First-principles data

Sn7Ge7Si2 (P3m1), biaxial ε_∥ = -2%, (10-10) plane by SOGGA => strain-induced change in total energy 8.720 meV atom⁻¹, mean in-plane stress (negative in compression) -2.495 GPa